Task: estimate the r2SCAN result for neutral arsenic on the boron site (As_B) (site 3 of 4) in B₃P₂As (space group Pmm2) (24 atoms per supercell).
Answer: mean outward NN displacement Δr around the defect 0.315 Å and largest host-atom relaxation distance 0.390 Å

Task: estimate the r2SCAN result for a neutral vacant antimony site (Va_Sb) (site 2 of 6) in In₅AlSb₆ (space group P3m1) (36 atoms per supercell).
Answer: mean outward NN displacement Δr around the defect -0.507 Å and largest host-atom relaxation distance 0.822 Å

Task: estimate the r2SCAN result for a neutral Cd vacancy (site 2 of 4) in Cd2ZnSSe2 (space group Pm) (48-atom cell).
Answer: mean outward NN displacement Δr around the defect -0.231 Å and largest host-atom relaxation distance 0.346 Å

Task: estimate the r2SCAN result for neutral strontium on the gallium site (Sr_Ga) in SrPt₃Ga₂ (space group P6/mmm) (36 atoms per supercell).
Answer: mean outward NN displacement Δr around the defect 0.196 Å and largest host-atom relaxation distance 0.219 Å